Simulation summary

We ran DFT-r2SCAN on Pd3MgLi2O8 (space group R-3m, no. 166) and found that its V_zz(Li) is 0.144 ×10²¹ V/m², its η_Q(Li) is 0.00, its magnitude of the Li quadrupole coupling constant is 0.140 MHz, its frequency of the uppermost Li NQR line is 0.070 MHz, its V_zz(Mg) is -0.89 ×10²¹ V/m² and its η_Q(Mg) is 0.00.

We ran DFT-r2SCAN on Ag2CuGeS4 (space group I-4) and found that its V_zz(Cu) is -0.73 ×10²¹ V/m², its η_Q(Cu) is 0.00, its magnitude of the Cu quadrupole coupling constant is 3.89 MHz, its frequency of the uppermost Cu NQR line is 1.94 MHz, its V_zz(Ge) is -0.19 ×10²¹ V/m² and its η_Q(Ge) is 0.00.

We ran DFT-r2SCAN on Nb2MnCaN4 (space group Cmcm, no. 63) and found that its V_zz(Ca) is 3.31 ×10²¹ V/m², its η_Q(Ca) is 0.34, its magnitude of the Ca quadrupole coupling constant is 3.27 MHz, its frequency of the uppermost Ca NQR line is 0.692 MHz, its V_zz(Mn) is -2.44 ×10²¹ V/m² and its η_Q(Mn) is 0.22.

We ran DFT-r2SCAN on NiScBN (space group P4/nmm, no. 129) and found that its V_zz(Sc) is -3.28 ×10²¹ V/m², its η_Q(Sc) is 0.00, its magnitude of the Sc quadrupole coupling constant is 17.4 MHz, its frequency of the uppermost Sc NQR line is 3.74 MHz, its V_zz(Ni) is 2.03 ×10²¹ V/m² and its η_Q(Ni) is 0.00.

We ran DFT-r2SCAN on Cr3Na3SiS8 (space group R-3m, no. 166) and found that its V_zz(Na) is -0.58 ×10²¹ V/m², its η_Q(Na) is 0.29, its magnitude of the Na quadrupole coupling constant is 1.47 MHz, its frequency of the uppermost Na NQR line is 0.744 MHz, its V_zz(Cr) is 0.78 ×10²¹ V/m² and its η_Q(Cr) is 0.30.

When Al3RhLa3Si2 (space group P-62m, no. 189) is calculated with DFT-r2SCAN, the V_zz(La) is -3.86 ×10²¹ V/m², the η_Q(La) is 0.59, the magnitude of the La quadrupole coupling constant is 19.2 MHz, the frequency of the uppermost La NQR line is 3.96 MHz, the V_zz(Rh) is 2.40 ×10²¹ V/m² and the η_Q(Rh) is 0.00.

We ran r2SCAN+rVV10 on HfIn3Y3Se8 (space group R-3m, no. 166) and found that its V_zz(Y) is 1.54 ×10²¹ V/m², its η_Q(Y) is 0.55, its V_zz(In) is -2.77 ×10²¹ V/m², its η_Q(In) is 0.15, its magnitude of the In quadrupole coupling constant is 51.6 MHz and its frequency of the uppermost In NQR line is 8.59 MHz.

We ran r2SCAN+U on RuMnLaSrO6 (space group Pc, no. 7) and found that its V_zz(Ru) is 1.03 ×10²¹ V/m², its η_Q(Ru) is 0.72, its magnitude of the Ru quadrupole coupling constant is 11.4 MHz and its frequency of the uppermost Ru NQR line is 3.16 MHz.

When PaNaCsS3 (space group P2_1/m, no. 11) is calculated with r2SCAN+rVV10, the V_zz(Cs) is -15.3 ×10²¹ V/m², the η_Q(Cs) is 0.03, the magnitude of the Cs quadrupole coupling constant is 1.27 MHz, the frequency of the uppermost Cs NQR line is 0.271 MHz, the V_zz(Na) is -0.97 ×10²¹ V/m² and the η_Q(Na) is 0.73.

We ran DFT-r2SCAN on Zn5Pt2Ca (space group Immm, no. 71) and found that its V_zz(Ca) is 4.07 ×10²¹ V/m², its η_Q(Ca) is 0.07, its magnitude of the Ca quadrupole coupling constant is 4.01 MHz and its frequency of the uppermost Ca NQR line is 0.859 MHz.

When Sr2Pt4Zn3In (space group P-4m2) is calculated with DFT-r2SCAN, the V_zz(Sr) is 1.47 ×10²¹ V/m², the η_Q(Sr) is 0.73, the magnitude of the Sr quadrupole coupling constant is 10.8 MHz, the frequency of the uppermost Sr NQR line is 1.73 MHz, the V_zz(In) is -0.90 ×10²¹ V/m² and the η_Q(In) is 0.00.

When As2Te2S (space group P-1) is calculated with r2SCAN+rVV10, the V_zz(S) is -18.6 ×10²¹ V/m², the η_Q(S) is 0.58, the magnitude of the S quadrupole coupling constant is 31.2 MHz and the frequency of the uppermost S NQR line is 16.5 MHz.

We ran DFT-r2SCAN on BaCo2Al3 (space group Cmcm) and found that its V_zz(Ba) is -14.6 ×10²¹ V/m², its η_Q(Ba) is 0.36, its magnitude of the Ba quadrupole coupling constant is 83.4 MHz, its frequency of the uppermost Ba NQR line is 42.6 MHz, its V_zz(Co) is -1.88 ×10²¹ V/m² and its η_Q(Co) is 0.42.

When PdNi9Co2 (space group P4/mmm, no. 123) is calculated with DFT-r2SCAN, the V_zz(Co) is 4.27 ×10²¹ V/m², the η_Q(Co) is 0.00, the magnitude of the Co quadrupole coupling constant is 43.4 MHz and the frequency of the uppermost Co NQR line is 9.30 MHz.

When SnZnBa (space group P6_3/mmc, no. 194) is calculated with DFT-r2SCAN, the V_zz(Zn) is 9.45 ×10²¹ V/m², the η_Q(Zn) is 0.00, the magnitude of the Zn quadrupole coupling constant is 27.9 MHz, the frequency of the uppermost Zn NQR line is 8.37 MHz, the V_zz(Sn) is -6.04 ×10²¹ V/m² and the η_Q(Sn) is 0.00.

We ran DFT-r2SCAN on Ag2GeO3 (space group Cmc21) and found that its V_zz(Ag) is 8.40 ×10²¹ V/m², its η_Q(Ag) is 0.85, its V_zz(Ge) is -8.72 ×10²¹ V/m², its η_Q(Ge) is 0.58, its magnitude of the Ge quadrupole coupling constant is 41.3 MHz and its frequency of the uppermost Ge NQR line is 6.70 MHz.

When La2Ca4Sb3O2 (space group I4/mmm, no. 139) is calculated with r2SCAN+rVV10, the V_zz(Ca) is -2.86 ×10²¹ V/m², the η_Q(Ca) is 0.44, the magnitude of the Ca quadrupole coupling constant is 2.83 MHz, the frequency of the uppermost Ca NQR line is 0.594 MHz, the V_zz(La) is -11.7 ×10²¹ V/m² and the η_Q(La) is 0.00.

When TlSr6Li (space group I4/mmm, no. 139) is calculated with DFT-r2SCAN, the V_zz(Tl) is 7.95 ×10²¹ V/m² and the η_Q(Tl) is 0.00.

We ran DFT-r2SCAN on Mo6PtGe (space group Pm-3) and found that its V_zz(Mo) is -4.92 ×10²¹ V/m², its η_Q(Mo) is 0.26, its magnitude of the Mo quadrupole coupling constant is 2.62 MHz, its frequency of the uppermost Mo NQR line is 0.776 MHz, its V_zz(Pt) is 0.00 ×10²¹ V/m² and its V_zz(Ge) is 0.00 ×10²¹ V/m².

We ran DFT-r2SCAN on La3Y2Mg (space group P4/mmm) and found that its V_zz(Y) is 4.09 ×10²¹ V/m², its η_Q(Y) is 0.00, its V_zz(Mg) is -0.07 ×10²¹ V/m², its η_Q(Mg) is 0.00, its magnitude of the Mg quadrupole coupling constant is 0.339 MHz and its frequency of the uppermost Mg NQR line is 0.102 MHz.

We ran DFT-r2SCAN on ScGa3 (space group P63/mmc) and found that its V_zz(Sc) is 0.24 ×10²¹ V/m², its η_Q(Sc) is 0.00, its magnitude of the Sc quadrupole coupling constant is 1.30 MHz, its frequency of the uppermost Sc NQR line is 0.279 MHz, its V_zz(Ga) is -0.63 ×10²¹ V/m² and its η_Q(Ga) is 0.47.

When Ni2In-type GaNiMn is calculated with DFT-r2SCAN, the V_zz(Mn) is -2.24 ×10²¹ V/m², the η_Q(Mn) is 0.00, the magnitude of the Mn quadrupole coupling constant is 17.9 MHz, the frequency of the uppermost Mn NQR line is 5.37 MHz, the V_zz(Ni) is 3.01 ×10²¹ V/m² and the η_Q(Ni) is 0.00.

When Ga2Sc6CO (space group P4/mmm, no. 123) is calculated with DFT-r2SCAN, the V_zz(Ga) is -0.25 ×10²¹ V/m², the η_Q(Ga) is 0.00, the magnitude of the Ga quadrupole coupling constant is 1.02 MHz, the frequency of the uppermost Ga NQR line is 0.509 MHz, the V_zz(C) is -0.18 ×10²¹ V/m² and the η_Q(C) is 0.00.

When Y6CO2N3 (space group C2/m) is calculated with DFT-r2SCAN, the V_zz(C) is -0.33 ×10²¹ V/m², the η_Q(C) is 0.23, the V_zz(O) is 0.14 ×10²¹ V/m², the η_Q(O) is 0.25, the magnitude of the O quadrupole coupling constant is 0.084 MHz and the frequency of the uppermost O NQR line is 0.025 MHz.

When Zn2RhZr (space group Pmmn, no. 59) is calculated with DFT-r2SCAN, the V_zz(Zr) is 7.95 ×10²¹ V/m², the η_Q(Zr) is 0.42, the magnitude of the Zr quadrupole coupling constant is 33.8 MHz, the frequency of the uppermost Zr NQR line is 9.82 MHz, the V_zz(Rh) is 3.30 ×10²¹ V/m² and the η_Q(Rh) is 0.31.

We ran r2SCAN+rVV10 on HgSb2F12 (space group P-1, no. 2) and found that its V_zz(Sb) is 4.48 ×10²¹ V/m², its η_Q(Sb) is 0.23, its magnitude of the Sb quadrupole coupling constant is 58.9 MHz and its frequency of the uppermost Sb NQR line is 17.5 MHz.

We ran DFT-r2SCAN on Al4MgY (space group Immm, no. 71) and found that its V_zz(Al) is 1.85 ×10²¹ V/m², its η_Q(Al) is 0.35, its magnitude of the Al quadrupole coupling constant is 6.54 MHz and its frequency of the uppermost Al NQR line is 1.92 MHz.

We ran DFT-r2SCAN on Sn3Ir2RhLa3 (space group P-62m, no. 189) and found that its V_zz(Sn) is -11.3 ×10²¹ V/m² and its η_Q(Sn) is 0.41.

We ran r2SCAN+rVV10 on RhLa3Te2 (space group I4/mmm, no. 139) and found that its V_zz(Rh) is 25.4 ×10²¹ V/m², its η_Q(Rh) is 0.00, its V_zz(Te) is -3.15 ×10²¹ V/m² and its η_Q(Te) is 0.00.

When Mo2PbCaO8 (space group P-3m1, no. 164) is calculated with DFT-r2SCAN, the V_zz(Mo) is 5.41 ×10²¹ V/m², the η_Q(Mo) is 0.00, the magnitude of the Mo quadrupole coupling constant is 2.88 MHz and the frequency of the uppermost Mo NQR line is 0.863 MHz.

We ran DFT-r2SCAN on Sc2Ni3Al (space group P63/mmc) and found that its V_zz(Sc) is 0.60 ×10²¹ V/m², its η_Q(Sc) is 0.00, its magnitude of the Sc quadrupole coupling constant is 3.17 MHz, its frequency of the uppermost Sc NQR line is 0.680 MHz, its V_zz(Ni) is -1.84 ×10²¹ V/m² and its η_Q(Ni) is 0.02.

We ran DFT-r2SCAN on USc3Ba4O12 (space group Im-3m, no. 229) and found that its V_zz(Ba) is 6.11 ×10²¹ V/m², its η_Q(Ba) is 0.00, its magnitude of the Ba quadrupole coupling constant is 34.9 MHz, its frequency of the uppermost Ba NQR line is 17.4 MHz, its V_zz(Sc) is 3.92 ×10²¹ V/m² and its η_Q(Sc) is 0.00.